Computed values

According to r2SCAN+rVV10, NaMoSbO4F2 (P-421m) has a crystal density of 4.59 g/cm3, an energy relative to competing phases of 28 meV per atom and a cohesive energy of the solid of 4.81 eV/atom.
According to r2SCAN, LiSbS2 (R-3m) has a crystal density of 3.92 g/cm3, an energy relative to competing phases of 60 meV per atom and a cohesive energy of the solid of 3.23 eV/atom.
According to r2SCAN+rVV10, ε-Bi2O3 has a crystal density of 8.94 g/cm3, an energy relative to competing phases of 14 meV per atom and a cohesive energy of the solid of 4.06 eV/atom. In the lab, Bi2O3 (P21/c) shows a cohesive energy of 1735.6 kJ/mol, or 3.5977 eV per atom (298 K, standard enthalpy of atomisation). In the lab, Bi2O3 (monoclinic, P21/c) shows a density of 9.04 g/cm³.
According to r2SCAN+rVV10, Ca2Sn3O8 (R-3m) has a crystal density of 5.23 g/cm3, an energy relative to competing phases of 43 meV per atom and a cohesive energy of the solid of 5.28 eV/atom.
According to rev-vdW-DF2, Si2AsP (R3m) has a crystal density of 3.09 g/cm3 and an energy relative to competing phases of 25 meV per atom.
At the r2SCAN+rVV10 level, Mg4Te3Se (P-4m2) shows a crystal density of 3.70 g/cm3, an energy relative to competing phases of 19 meV per atom and a cohesive energy of the solid of 3.31 eV/atom.
At the r2SCAN level, LuCuO2 (Pnma) shows a crystal density of 8.59 g/cm3, an energy relative to competing phases of 60 meV per atom and a cohesive energy of the solid of 6.02 eV/atom.
According to r2SCAN, NiCrO4 (Cmcm) has a crystal density of 4.27 g/cm3, an energy relative to competing phases of -91 meV per atom and a cohesive energy of the solid of 4.90 eV/atom.
According to r2SCAN, Co13Al11 (P4/mmm) has a crystal density of 6.46 g/cm3, an energy relative to competing phases of 21 meV per atom, a cohesive energy of the solid of 4.68 eV/atom and a DOS at the Fermi level of 0.30 per eV per atom.
At the PBEsol level, MgNb6O16 (P-1) shows a crystal density of 5.05 g/cm3 and an energy relative to competing phases of 49 meV per atom.
According to r2SCAN, Rb4Re2O9 (P1) has a crystal density of 4.68 g/cm3, an energy relative to competing phases of 27 meV per atom and a cohesive energy of the solid of 4.88 eV/atom.
At the r2SCAN level, Ba2MgIrO6 (Fm-3m) shows a crystal density of 7.39 g/cm3, an energy relative to competing phases of -65 meV per atom and a cohesive energy of the solid of 5.31 eV/atom.
At the r2SCAN level, zircon-type ZrSiO4 shows a crystal density of 4.63 g/cm3, an energy relative to competing phases of -40 meV per atom and a cohesive energy of the solid of 7.04 eV/atom. Experimentally, it has a density of 4.7 g/cm³ (α).
At the r2SCAN level, Sc8Bi7Se (Fm-3m) shows a crystal density of 7.50 g/cm3, an energy relative to competing phases of 28 meV per atom, a cohesive energy of the solid of 4.12 eV/atom and a DOS at the Fermi level of 0.26 per eV per atom.
At the r2SCAN+U level, La7Mo7O30 (P-1) shows a crystal density of 6.10 g/cm3 and an energy relative to competing phases of 2 meV per atom.
According to r2SCAN, SnMoO4 (P21/c) has a crystal density of 6.68 g/cm3, an energy relative to competing phases of 11 meV per atom, a cohesive energy of the solid of 5.35 eV/atom and a DOS at the Fermi level of 0.10 per eV per atom.
According to PBEsol, TiNbB4 (P6/mmm) has a crystal density of 5.84 g/cm3, an energy relative to competing phases of -4 meV per atom and a DOS at the Fermi level of 0.24 per eV per atom.
According to r2SCAN+rVV10, RuRh3In4 (Cmmm) has a crystal density of 11.13 g/cm3, an energy relative to competing phases of 7 meV per atom, a cohesive energy of the solid of 4.78 eV/atom and a DOS at the Fermi level of 0.19 per eV per atom.
According to PBEsol, TaWN2 (P-6m2) has a crystal density of 15.79 g/cm3 and a DOS at the Fermi level of 0.40 per eV per atom.
According to r2SCAN, ScHfN2 (I41/amd) has a crystal density of 9.14 g/cm3, an energy relative to competing phases of -7 meV per atom, a cohesive energy of the solid of 7.11 eV/atom and a DOS at the Fermi level of 0.21 per eV per atom.
According to OFR2, Co3CuN (Pm-3m) has a crystal density of 8.32 g/cm3 and a DOS at the Fermi level of 0.64 per eV per atom.
According to r2SCAN, MnNi8 (I4/mmm) has a crystal density of 8.96 g/cm3, an energy relative to competing phases of 12 meV per atom, a cohesive energy of the solid of 4.57 eV/atom and a DOS at the Fermi level of 0.82 per eV per atom.
At the r2SCAN level, NiIr2S4 (Fd-3m) shows a crystal density of 8.12 g/cm3, an energy relative to competing phases of 14 meV per atom, a cohesive energy of the solid of 4.85 eV/atom and a DOS at the Fermi level of 0.43 per eV per atom.
At the r2SCAN level, Sr3Hg2H4 (I4/mmm) shows a crystal density of 6.02 g/cm3, an energy relative to competing phases of 47 meV per atom, a cohesive energy of the solid of 2.32 eV/atom and a DOS at the Fermi level of 0.26 per eV per atom.
According to r2SCAN, KFe2As2 (I4/mmm) has a crystal density of 4.62 g/cm3 and a cohesive energy of the solid of 3.58 eV/atom.
According to r2SCAN, Ti2TcRu (Fm-3m) has a crystal density of 8.40 g/cm3, an energy relative to competing phases of -2 meV per atom, a cohesive energy of the solid of 6.18 eV/atom and a DOS at the Fermi level of 0.66 per eV per atom.
According to r2SCAN, LiIn4Se5 (P-3m1) has a crystal density of 4.93 g/cm3, an energy relative to competing phases of 40 meV per atom and a cohesive energy of the solid of 3.17 eV/atom.
According to r2SCAN, alpha-MnBi has a crystal density of 9.01 g/cm3, an energy relative to competing phases of -45 meV per atom, a cohesive energy of the solid of 2.80 eV/atom and a DOS at the Fermi level of 0.38 per eV per atom. In the lab, MnBi (P63/mmc) shows a density of 9040 kg/m³ (NiAs type).
According to r2SCAN+rVV10, RaBaCe2As4 (Imma) has a crystal density of 6.24 g/cm3, an energy relative to competing phases of 49 meV per atom and a cohesive energy of the solid of 4.53 eV/atom.
According to r2SCAN, SrGdTiVO6 (P21) has a crystal density of 6.27 g/cm3, an energy relative to competing phases of 28 meV per atom and a cohesive energy of the solid of 6.54 eV/atom.
According to r2SCAN+rVV10, Cu2ZnNiTe4 (I-42m) has a crystal density of 6.31 g/cm3, an energy relative to competing phases of 114 meV per atom, a cohesive energy of the solid of 3.24 eV/atom and a DOS at the Fermi level of 0.60 per eV per atom.
At the r2SCAN level, PtSiP4 (P21/c) shows a crystal density of 6.11 g/cm3, an energy relative to competing phases of 18 meV per atom and a cohesive energy of the solid of 4.44 eV/atom.